{"compound": "the gas-phase ion-pair formation e⁻ + SF3Cl → SF2Cl⁺ + F⁻ + e⁻", "method": "B2GP-PLYP-D3(BJ)//ωB97X-D3(BJ)", "remark": "not checked against measurements", "Eth (thermochemical, 0 K) [eV]": 8.42}
{"compound": "the gas-phase dissociative ionization e⁻ + GaCl(NH2)2 → Ga(NH2)2⁺ + Cl + 2 e⁻", "method": "PBE0-D3(BJ)//ωB97X-D3(BJ)", "remark": "not checked against measurements", "Eth (thermochemical, 0 K) [eV]": 11.13}
{"compound": "CBr2⁺ formation from gas-phase CHBr2 (e⁻ + CHBr2 → CBr2⁺ + H + 2e⁻)", "method": "B2GP-PLYP-D3(BJ)//ωB97X-D3(BJ)", "remark": "not checked against measurements", "Eth (thermochemical, 0 K) [eV]": 12.39}
{"compound": "reaction HfF4(NH3)(g) + e⁻ → HfF3(NH3)⁺(g) + F⁻(g) + e⁻", "method": "B2GP-PLYP-D3(BJ)//ωB97X-D3(BJ)", "remark": "not checked against measurements", "Eth (thermochemical, 0 K) [eV]": 9.52}
{"compound": "gas-phase ion-pair formation e⁻ + dioxane → C4H7O2⁺ (SMILES [CH]1COCCO1) + H⁻ + e⁻", "system": "parent molecule: 1,4-dioxane", "method": "ωB97M-V//ωB97X-D3(BJ)", "remark": "not checked against measurements", "Eth (thermochemical, 0 K) [eV]": 9.68}
{"compound": "gas-phase dissociative ionization e⁻ + AsH(OMe) → AsH + OCH3⁺ (rearranged) + 2 e⁻", "method": "PBE0-D3(BJ)//ωB97X-D3(BJ)", "remark": "not checked against measurements", "Eth (thermochemical, 0 K) [eV]": 10.03}
{"compound": "reaction WO2F(g) + e⁻ → WO2(g) + F⁻(g)", "method": "CCSD(T)//ωB97X-D3(BJ)", "remark": "not checked against measurements; some of this molecule's thresholds have a large triples correction", "Eth (thermochemical, 0 K) [eV]": 2.81}
{"compound": "the gas-phase dissociative electron attachment e⁻ + MoO(Me-amd) → MoO⁻ + Me-amd", "system": "Me-amd: N,N'-dimethylacetamidinato", "method": "B2GP-PLYP-D3(BJ)//ωB97X-D3(BJ)", "remark": "not checked against measurements; a ground state's spin is unsure", "Eth (thermochemical, 0 K) [eV]": 3.78}
{"compound": "the gas-phase ion-pair formation e⁻ + Zr(NMe2)(OH)3 → Zr(NMe2)(OH)2⁺ + OH⁻ + e⁻", "method": "PBE0-D3(BJ)//ωB97X-D3(BJ)", "remark": "not checked against measurements", "Eth (thermochemical, 0 K) [eV]": 9.46}
{"compound": "the gas-phase dissociative electron attachment e⁻ + PH2(CF3) → PH2⁻ + CF3", "method": "CCSD(T)//ωB97X-D3(BJ)", "remark": "not checked against measurements", "Eth (thermochemical, 0 K) [eV]": 1.86}
{"compound": "RuS⁺ formation from gas-phase RuS2 (e⁻ + RuS2 → RuS⁺ + S + 2e⁻)", "method": "B2GP-PLYP-D3(BJ)//ωB97X-D3(BJ)", "remark": "not checked against measurements; a ground state's spin is unsure", "Eth (thermochemical, 0 K) [eV]": 12.37}
{"compound": "gas-phase dissociative electron attachment e⁻ + WF5(OtBu) → WF5⁻ + OtBu", "method": "r2SCAN-D4//ωB97X-D3(BJ)", "remark": "not checked against measurements", "Eth (thermochemical, 0 K) [eV]": 2.16}
{"compound": "gas-phase dissociative ionization e⁻ + AlMe3(thf) → AlMe2(thf)⁺ + CH3 + 2 e⁻", "system": "thf: tetrahydrofuran", "method": "B2GP-PLYP-D3(BJ)//ωB97X-D3(BJ)", "remark": "not checked against measurements", "Eth (thermochemical, 0 K) [eV]": 8.02}
{"compound": "gas-phase dissociative electron attachment e⁻ + RuMe(CO) → Ru(CO)⁻ + CH3", "method": "CCSD(T)//ωB97X-D3(BJ)", "remark": "not checked against measurements; some of this molecule's thresholds have a large triples correction; spin-contaminated", "Eth (thermochemical, 0 K) [eV]": 1.05}
{"compound": "reaction AlCl2(AsH3)(g) + e⁻ → AlCl(AsH3)⁺(g) + Cl⁻(g) + e⁻", "method": "CCSD(T)//ωB97X-D3(BJ)", "remark": "not checked against measurements", "Eth (thermochemical, 0 K) [eV]": 7.49}
{"compound": "the gas-phase dissociative electron attachment e⁻ + SnH2(OH2) → SnH(OH2) + H⁻", "method": "r2SCAN-D4//ωB97X-D3(BJ)", "remark": "not checked against measurements", "Eth (thermochemical, 0 K) [eV]": 2.00}
{"compound": "the gas-phase dissociative electron attachment e⁻ + MoCl2(CO)2 → MoCl(CO)2⁻ + Cl", "method": "B2GP-PLYP-D3(BJ)//ωB97X-D3(BJ)", "remark": "not checked against measurements", "Eth (thermochemical, 0 K) [eV]": 1.37}
{"compound": "the gas-phase dissociative ionization e⁻ + SnMe3(acac) → SnMe2(acac) + CH3⁺ + 2 e⁻", "system": "acac: acetylacetonato", "method": "r2SCAN-D4//ωB97X-D3(BJ)", "remark": "not checked against measurements", "Eth (thermochemical, 0 K) [eV]": 12.66}
{"compound": "gas-phase dissociative electron attachment e⁻ + SiF3(SMe) → SiF3⁻ + SMe", "method": "r2SCAN-D4//ωB97X-D3(BJ)", "remark": "not checked against measurements", "Eth (thermochemical, 0 K) [eV]": 1.66}
{"compound": "reaction CoS2(g) + e⁻ → CoS⁺(g) + S⁻(g) + e⁻", "method": "B2GP-PLYP-D3(BJ)//ωB97X-D3(BJ)", "remark": "not checked against measurements; a ground state's spin is unsure", "Eth (thermochemical, 0 K) [eV]": 8.39}
{"compound": "gas-phase reaction e + InF(OH)2 → In(OH)2 + F⁺ + 2e", "method": "r2SCAN-D4//ωB97X-D3(BJ)", "remark": "not checked against measurements", "Eth (thermochemical, 0 K) [eV]": 22.01}
{"compound": "CH2⁻ + Cl dissociation channel of electron attachment to an isolated CH2Cl molecule", "method": "B2GP-PLYP-D3(BJ)//ωB97X-D3(BJ)", "remark": "not checked against measurements", "Eth (thermochemical, 0 K) [eV]": 3.43}
{"compound": "gas-phase dissociative electron attachment e⁻ + AlMe2(NEtMe) → AlMe2 + NEtMe⁻", "method": "B2GP-PLYP-D3(BJ)//ωB97X-D3(BJ)", "remark": "not checked against measurements", "Eth (thermochemical, 0 K) [eV]": 3.47}
{"compound": "the gas-phase dissociative ionization e⁻ + BH2(SiH3) → BH2⁺ + SiH3 + 2 e⁻", "method": "r2SCAN-D4//ωB97X-D3(BJ)", "remark": "not checked against measurements", "Eth (thermochemical, 0 K) [eV]": 11.95}
{"compound": "reaction CoOCl(g) + e⁻ → CoO⁺(g) + Cl⁻(g) + e⁻", "method": "ωB97M-V//ωB97X-D3(BJ)", "remark": "not checked against measurements", "Eth (thermochemical, 0 K) [eV]": 9.06}
{"compound": "reaction CF2ICF2I(g) + e⁻ → CF2ICF2⁺(g) + I⁻(g) + e⁻", "system": "parent molecule: tetrafluoro-1,2-diiodoethane", "method": "CCSD(T)//ωB97X-D3(BJ)", "remark": "not checked against measurements", "Eth (thermochemical, 0 K) [eV]": 7.76}
{"compound": "ZrH2Cl⁻ + Cl dissociation channel of electron attachment to an isolated ZrH2Cl2 molecule", "method": "PBE0-D3(BJ)//ωB97X-D3(BJ)", "remark": "not checked against measurements; a ground state's spin is unsure", "Eth (thermochemical, 0 K) [eV]": 4.06}
{"compound": "the gas-phase dissociative ionization e⁻ + COBr2 → CBr2⁺ + O + 2 e⁻", "method": "CCSD(T)//ωB97X-D3(BJ)", "remark": "not checked against measurements", "Eth (thermochemical, 0 K) [eV]": 16.01}
{"compound": "ZrCl3(NH3)⁺ formation from gas-phase ZrCl4(NH3) (e⁻ + ZrCl4(NH3) → ZrCl3(NH3)⁺ + Cl + 2e⁻)", "method": "ωB97M-V//ωB97X-D3(BJ)", "remark": "not checked against measurements", "Eth (thermochemical, 0 K) [eV]": 11.00}
{"compound": "gas-phase reaction e + CrF4 → CrF3 + F⁺ + 2e", "method": "B2GP-PLYP-D3(BJ)//ωB97X-D3(BJ)", "remark": "not checked against measurements", "Eth (thermochemical, 0 K) [eV]": 21.15}
{"compound": "reaction MoCl6(g) + e⁻ → MoCl5⁺(g) + Cl⁻(g) + e⁻", "method": "B2GP-PLYP-D3(BJ)//ωB97X-D3(BJ)", "remark": "not checked against measurements", "Eth (thermochemical, 0 K) [eV]": 6.98}
{"compound": "the gas-phase dissociative ionization e⁻ + W(CO)3(N2) → W(CO)3⁺ + N2 + 2 e⁻", "method": "B2GP-PLYP-D3(BJ)//ωB97X-D3(BJ)", "remark": "not checked against measurements", "Eth (thermochemical, 0 K) [eV]": 9.33}